DFT results

Crystal  Space group  System  Theory  Mean screening shift of C 1s [eV]
C₃HS₅Cl  P1  element: C  r2SCAN meta-GGA  -0.07